- VMo$_{3}$ (No. 225): GGA-PBEsol heat of formation -0.1 eV atom⁻¹
- MgMo$_{3}$S$_{4}$ (No. 2): the study of doping limits (r2SCAN+rVV10, against HSE06's band edges) n-type dopability limit below the conduction-band minimum (CBM) 1.16 eV, p-type doping limit above the VBM 0.03 eV, lesser of the p-type doping limit above E$_{V}$ and the n-type doping limit below E$_{C}$ 0.03 eV
- Fe$_{6}$Ga$_{2}$B (No. 123): r²SCAN heat of formation 0.0 eV atom⁻¹
- Ca$_{2}$GaSi (No. 38): r²SCAN bulk elastic modulus 49 GPa